| crystal | system | functional | Bader charge of Al (ground state) [e] | change in the Bader charge of Al (from the perfect crystal) [e] |
|---|---|---|---|---|
| α-Al2O3 | pair made of a carbon atom occupying an aluminum lattice site and an oxygen-site vacancy, charge +3, atom: Al with 5 O at 1.75 to 1.97 Å, 2.1 Å from the defect | r²SCAN | 2.49 | -0.02 |